We ran r2SCAN on Sr3PtIn3Sn2 (No. 189) (uniaxial strain ε = +1% along [0001]) and found that its DOS within ~0.2 eV of EF is 0.371 states/eV per atom.
When MoTi2S4Se2 (No. 164) is calculated with vdW-DF-cx (remark: doubtful), the DOS within ~0.2 eV of EF is 0.353 states/eV per atom.
We ran WC on In2Al2SbAs3 (No. 65) and found that its DOS within ~0.2 eV of EF is 0.485 states/eV per atom.
We ran r2SCAN on CuGePSe (No. 160) (biaxial ε∥ = +1.5%, (10-10) plane) and found that its DOS within ~0.2 eV of EF is 0.140 states/eV per atom, its E(ε) − E(0) is 3.505 meV per atom and its mean in-plane stress σ∥ (positive = tensile) is 1.961 GPa.
We ran r2SCAN on LaPtAl2 (Cmcm) and found that its DOS within ~0.2 eV of EF is 0.760 states/eV per atom.
We ran PBEsol+SOC on Zr3MoCo2Cu2 (No. 99) (lattice fixed to that of Ti3MoCo2Cu2) and found that its DOS within ~0.2 eV of EF is 0.605 states/eV per atom.
We ran PBEsol+SOC on OsNiF6 (No. 148) and found that its DOS within ~0.2 eV of EF is 0.249 states/eV per atom, its maximum local spin moment is 1.608 Bohr magnetons and its highest atom-resolved orbital moment mL in absolute value is 0.327 Bohr magnetons.
When Fe2OsB3 (No. 155) is calculated with PBEsol+SOC, the DOS within ~0.2 eV of EF is 0.396 states/eV per atom.
When Hf2TaC2N (No. 44) is calculated with r²SCAN+SOC, the DOS within ~0.2 eV of EF is 0.256 states/eV per atom.
When HfTa3Zr4 (Cmmm) is calculated with MS-PBEl, the DOS within ~0.2 eV of EF is 1.489 states/eV per atom.
When HfAlGe (Cmcm) (-1.5% biaxial strain in the (001) plane) is calculated with PBEsol, the DOS within ~0.2 eV of EF is 0.432 states/eV per atom, the E(ε) − E(0) is 4.055 meV per atom and the mean in-plane stress σ∥ (positive = tensile) is -2.329 GPa.
When HfIr5In4 (No. 123) is calculated with r2SCAN, the DOS within ~0.2 eV of EF is 0.271 states/eV per atom.
When Sr2RhFeSi2 (No. 115) is calculated with vdW-DF3-opt2, the DOS within ~0.2 eV of EF is 0.750 states/eV per atom.
When Ti2Pd3 (No. 63) is calculated with r2SCAN, the DOS within ~0.2 eV of EF is 0.707 states/eV per atom.
We ran MS-B86bl on PtCo3Al4 (No. 123) and found that its DOS within ~0.2 eV of EF is 0.280 states/eV per atom.
We ran r2SCAN on Mg7Zn (No. 187) (uniaxial strain ε = +0.5% along [1-100]) (remark: doubtful) and found that its DOS within ~0.2 eV of EF is 0.285 states/eV per atom.
We ran r2SCAN on Co3Ni4Pt (No. 10) and found that its DOS within ~0.2 eV of EF is 0.860 states/eV per atom, its spin polarization near EF is -67.91 % and its maximum local spin moment is 2.026 Bohr magnetons.
When ZrPt5Cu2 (I4/mmm) is calculated with PBEsol, the DOS within ~0.2 eV of EF is 0.497 states/eV per atom, the G_Hill is 88.58 GPa, the E_VRH is 236.1 GPa, the elastic stiffness c11 is 342.3 GPa, the elastic stiffness c12 is 164.9 GPa and the elastic stiffness c13 is 207.1 GPa.
When AlGa2N2P (No. 156) is calculated with r²SCAN-L, the DOS within ~0.2 eV of EF is 0.052 states/eV per atom.
When MnPdN2 (No. 122) is calculated with MVS, the DOS within ~0.2 eV of EF is 0.787 states/eV per atom.
When W5Sn (No. 65) is calculated with PBEsol, the DOS within ~0.2 eV of EF is 0.753 states/eV per atom.
When Ta5Pd2 (No. 139) is calculated with PBEsol, the DOS within ~0.2 eV of EF is 0.821 states/eV per atom.
We ran PBEsol on Co4Ni (No. 71) (biaxial ε∥ = +1.6%, (100) plane) and found that its DOS within ~0.2 eV of EF is 1.123 states/eV per atom, its spin polarization near EF is -73.51 %, its maximum local spin moment is 1.647 Bohr magnetons, its E(ε) − E(0) is 7.310 meV per atom and its mean in-plane stress σ∥ (positive = tensile) is 7.027 GPa.
We ran r2SCAN on Ta5Nb3 (No. 123) and found that its DOS within ~0.2 eV of EF is 1.390 states/eV per atom.
When Nb2CSe2 (No. 166) (biaxial ε∥ = +1%, (0001) plane) is calculated with LDA (remark: doubtful: the average over energy may be far from the value at the Fermi level itself, and can even change the other way), the DOS within ~0.2 eV of EF is 0.244 states/eV per atom.
We ran rVV10 on Co3CuAl4 (No. 156) and found that its DOS within ~0.2 eV of EF is 0.851 states/eV per atom, its spin polarization near EF is -38.91 %, its G_Hill is 39.75 GPa, its E_VRH is 107.4 GPa, its elastic stiffness c11 is 176.5 GPa and its elastic stiffness c12 is 100.8 GPa.
We ran r2SCAN on TaVNi8 (No. 47) and found that its DOS within ~0.2 eV of EF is 1.387 states/eV per atom.
When LiCo2SbSe4 (I-42m) (-1% biaxial strain in the (001) plane) is calculated with PBEsol, the DOS within ~0.2 eV of EF is 0.822 states/eV per atom, the E(ε) − E(0) is 0.497 meV per atom and the mean in-plane stress σ∥ (positive = tensile) is -0.384 GPa.
We ran LAK on Sr4RhAg3 (No. 166) and found that its DOS within ~0.2 eV of EF is 0.529 states/eV per atom.
When Cr8Ir (No. 139) ([001] axis strained by +3%, remaining dimensions unchanged) is calculated with AM05, the DOS within ~0.2 eV of EF is 1.108 states/eV per atom.
We ran TPSS on GeC (No. 156) (lattice fixed to that of SiC) and found that its DOS within ~0.2 eV of EF is 0.237 states/eV per atom.
When VRu (No. 74) is calculated with r2SCAN, the DOS within ~0.2 eV of EF is 0.862 states/eV per atom, the Fermi-surface average of vF is 3.779 10⁵ m/s, the G_Hill is 118.8 GPa, the E_VRH is 310.1 GPa, the energy relative to the CsCl-type phase is 7.24 meV per atom and the VRH Poisson's ratio is 0.305.